## hydroxylated monoclinic HfO2(-111), with 2.3 terminal OH and 2.3 bridging OH per nm², surface Hf atom (bonded to 7 O, and to F of the adsorbate; 1.9 Å below the adsorbate-free surface's top heavy atom) beside intact adsorbed WF6, coverage 0.76 per nm²
HSE06 ΔSCF on r²SCAN+rVV10 geometries results
remark: its lab check passed, but had no case like this; less sure for a transition metal in a compound
core-level Hf 4f7/2 binding-energy shift (relative to the substrate's own line): 0.45 eV